compound & theory & shortest bond from adsorbate B to surface Ni [Å] & shortest bond from adsorbate H to surface Ni [Å] & shortest bond from adsorbate C to surface Ni [Å] & shortest bond from adsorbate O to surface Ni [Å] & B-H bond length within the adsorbate [Å] & B-O bond length within the adsorbate [Å] \\
\hline
BHOC(CH3)(CHC(CH3)(O)) adsorbed on Ni(111) & rev-vdW-DF2 & 1.98 & 1.64 & 2.00 & 1.98 & 1.33 & 1.38 \\